[r2SCAN+rVV10] K2PbSnIBrCl4(112) slab (P-1, #2): surface energy γ = 0.21 J/m^2
[r²SCAN] TiAl2Ge (I4/mmm): net spin moment = 0.00 μB per atom
[r²SCAN] Ho3Cu2Si4 (P-62m, #189) (remark: 4f moments left out): net spin moment = 0.00 μB per atom
[r²SCAN] Ac6WO12 (R-3, #148): weighted surface energy γ̄ (Wulff shape) = 0.67 J/m^2, Wulff area ratio A_{hkl}/A_total for the dominant form = 69 %, degree of flatness of the equilibrium particle shape = 1, Wulff shape elongation = 1.07, sphericity of the Wulff shape = 0.87, E_form (5 nm NP) = -3.329 eV atom⁻¹
[r²SCAN] Sc2ON (P4/mmm, #123): net spin moment = 0.00 μB per atom
[r²SCAN] Mn3NiSb3(012) slab (Pnma, #62) (remark: perhaps lowered by a distortion): surface energy γ = 0.67 J/m^2
[r²SCAN] Ir (P-3m1, #164), face: (0 1 4): weighted surface energy γ̄ (Wulff shape) = 2.58 J/m^2, Wulff area ratio A_{hkl}/A_total for the dominant form = 30 %, degree of flatness of the equilibrium particle shape = 1.08, Wulff shape elongation = 1, sphericity of the Wulff shape = 0.91, E_form (5 nm NP) = 0.318 eV atom⁻¹
[r²SCAN] mohite (Cu2SnS3): bulk elastic modulus = 75 GPa
[r2SCAN+DMFT at 600 K with a fixed double counting, paramagnetic] Mn4Fe10Si4Bi5 (Cmmm, #65), double counting: fixed, kelvin: 600: band gap of the paramagnetic state from DMFT = 0.0 eV, largest long-lived local moment along one axis in paramagnetic DMFT = 2.91 μB, largest equal-time local moment ⟨m_z²⟩^(1/2) from dynamical mean-field theory (DMFT) = 3.23 μB
[r²SCAN] ThTaN3 (Cmcm, #63): G = 138 GPa, E = 349 GPa
[r2SCAN+rVV10] Cs2Ta2Te3S3 (C2): density = 5.68 g/cm³, ΔE vs. competing phases = 38 meV per atom, crystal binding energy relative to isolated atoms = 4.58 eV atom⁻¹
[the study of a defect (r2SCAN+rVV10, along one configuration coordinate)] Cd3Se2S (Cc, #9), point defect As_{Se}: Huang-Rhys factor of the defect = 15.4, width of the acceptor-related luminescence band at room temperature = 0.30 eV
[r2SCAN+D4] chalcostibite CuSbS2 (Pnma), (010) surface: surface energy γ = 0.42 J/m^2
[r²SCAN] Zr2TaC3 (P-3m1, #164): density = 8.96 g/cm³, ΔE vs. competing phases = 7 meV per atom, crystal binding energy relative to isolated atoms = 7.96 eV atom⁻¹, DOS at E_F = 0.23 per eV per atom
[r²SCAN] IrCu2Zn (C2/m), (001) surface: surface energy γ = 1.52 J/m^2
[r2SCAN+rVV10] NaLaTe2 (R-3m, #166): ΔE vs. competing phases = -37 meV per atom
[r2SCAN+U] Cr2TiO5 (P-1): density = 4.71 g/cm³, ΔE vs. competing phases = 9 meV per atom
[r2SCAN+rVV10] Mg7Zn2As2Te6 (P-4m2, #115): volume = 29.5 Å³ per atom
[r2SCAN+rVV10] RaPb2TeSe2 (Cmcm, #63): net spin moment = 0.00 μB per atom
[HSE] TaCu7P4 (P-43m, #215): calculated band gap = 0.72 eV
[r²SCAN] Co7Al11 (R-3m, #166): volume = 13.6 Å³ per atom
[r²SCAN] Li2Ca2SiTe (Pmc21), (021) surface (remark: may be polar): surface energy γ = 0.61 J/m^2
[r2SCAN+rVV10] Cd9Te7Se2 (F222, #22): bulk elastic modulus = 45 GPa
[r2SCAN+D4] Hf2Te13 (C2/m, #12): ΔH_f = -0.36 eV atom⁻¹
[r²SCAN] Ti2WO7 (C2/m, #12): volume = 12.6 Å³ per atom
[r²SCAN] CsAlTh2Ti2O10 (P2_1/c, #14): ΔH_f = -3.48 eV atom⁻¹
[r²SCAN] NbMoSb (P4/nmm, #129): net spin moment = 0.00 μB per atom
[r2SCAN+U] CuScTi10O22 (C2/m, #12): bulk elastic modulus = 180 GPa
[HSE] Cu2Nb8O21 (C2/m, #12): ΔH_f = -2.50 eV atom⁻¹
[r2SCAN+U] Y2V2O7 (Fd-3m, #227): net spin moment = 0.18 μB per atom
[r2SCAN+rVV10] InSn2Te2Br (P2_1/m, #11): density = 5.93 g/cm³, crystal binding energy relative to isolated atoms = 3.10 eV atom⁻¹
[r²SCAN] RbHf8Nb3N12 (P-6m2, #187): Wulff area ratio A_{hkl}/A_total for the dominant form = 83 %, Wulff shape elongation = 1, sphericity of the Wulff shape = 0.45